First-principles data

[r2SCAN] AgScGeS3 (space group Pnma): DOS effective mass md* of the conduction band = 0.57 m0, effective density of states for electrons at T = 300 K = 1.1e+19 cm⁻³, energy separation between the two lowest conduction bands = 0.31 eV, hole effective mass mp* = 1.2 m0, DOS effective mass m*_DOS (holes) = 2.0 m0, hole effective density of states (Nv) at 300 K = 7.2e+19 cm⁻³
[r2SCAN] Y2MgIr3Ge4 (space group P-4m2): N(EF) = 0.44 per eV per atom
[r2SCAN with spin–orbit coupling] ZnTiAs2O6 (space group Cm): magnitude of the valence-band spin splitting = 3 meV, conduction-band spin splitting = 1 meV
[r2SCAN] Ta8CN7 (space group Fm-3m): C_abs/V of a small sphere in water (400–700 nm) = 11 μm²/μm³, C_abs/V of a small sphere in water (700–1350 nm) = 0.89 μm²/μm³
[r2SCAN+rVV10 shifted to the HSE06 gap] Ag2Sn3Te4 (space group C2/m): calculated absorption onset relative to the band gap = 0.49 eV, threshold energy for direct absorption of 10 per micrometer = 1.21 eV, α_dir(589 nm) = 78 per μm, ideal solar cell efficiency for a 0.5 μm thick absorber with direct absorption only = 7.4 %
[r2SCAN] HfPt6In (space group P4/mmm): ρλ figure of merit along the worst transport axis = 18.0 ×10⁻¹⁶ Ω m²
[r2SCAN] CuAuZn4 (space group C2/m): electronic density of states N(EF) with SO coupling = 0.30 per eV per atom
[GW (G0W0 from r2SCAN)] KTb2CuS4 (space group Cmcm): QP renormalization factor Z_VBM = 0.72, renormalisation factor Z at the conduction-band minimum = 0.79
[r2SCAN with spin–orbit coupling] SrLuCuTe3 (space group Cmcm): magnitude of the valence-band spin splitting = 0.00 meV, coefficient α of the SOC-induced valence-band spin splitting = 0.00 eV Å, conduction-band spin splitting = 0.00 meV, linear spin-splitting coefficient of the conduction band = 0.00 eV Å
[r2SCAN] ScOF (space group Fddd): 3d orbital population per Sc atom (occupied states) = 1.1, VBM-referenced center of mass of the occupied Sc 3d partial DOS = -2.45 eV, 2p orbital population per O atom (occupied states) = 5.0, VBM-referenced center of mass of the occupied O 2p partial DOS = -1.34 eV, 2p orbital population per F atom (occupied states) = 5.6, VBM-referenced center of mass of the occupied F 2p partial DOS = -3.21 eV
[r2SCAN] Ti4NiRu3 (space group Pmmm): average QTAIM charge of Ti = 1.41 e, average QTAIM charge of Ni = -1.07 e, average QTAIM charge of Ru = -1.53 e
[r2SCAN] Rb2Mg5Tl3 (space group I4/mmm): Re(ε) at 633 nm = -5.3, imaginary part of the dielectric function at 633 nm = 23